Simulation summary

DD-PBE0 on HSE06 geometries gives the Be-Fe pair (Be_{i}–Fe_{Ga}) in gallium mononitride (charge +1, spin 2, about Cs symmetry, nucleus: Ga with 4 N at 1.94 to 1.95 Å, 2.9 Å from the atom with the most spin) (remark: the isotropic part lacks core polarization) an A_iso(⁶⁹Ga) of 7.80 MHz and a dipolar hyperfine coupling T(⁶⁹Ga) (A∥ = A_iso + 2T) of 0.89 MHz. DD-PBE0 on HSE06 geometries predicts that the Ti-Si pair (TiGa–SiGa) in β-gallium sesquioxide (charge +1, spin 1/2, on the Ga site with 4 O at a mean 1.84 Å and the Ga site with 6 O at a mean 2.00 Å, about Cs symmetry, nucleus: Ga with 6 O at 1.93 to 2.08 Å, 3.07 Å from the atom with the most spin, mean of 2 alike) (remark: the isotropic part lacks core polarization) has an A_iso(⁶⁹Ga) of 118 MHz and a dipolar hyperfine coupling T(⁶⁹Ga) (A∥ = A_iso + 2T) of 1.39 MHz.